compound, symmetry, case, method, "CO adsorption energy E_ads by machine-learned force field (MLFF-optimised geometry, not re-optimised with DFT) [eV]"
Zr3Si2, "P4/mbm, no. 127", (001) slab, "learned potential, on a structure that it relaxed and DFT didn't", -3.56
ScRuSn, "P-62m, no. 189", (0001) slab, "learned potential, on a structure that it relaxed and DFT didn't", -3.05
LaNiRuGe2, "I-4m2, no. 119", (001) slab, "learned potential, on a structure that it relaxed and DFT didn't", -0.55
Ti6ZnGa, "P-6m2, no. 187", (0001) slab, "learned potential, on a structure that it relaxed and DFT didn't", -3.07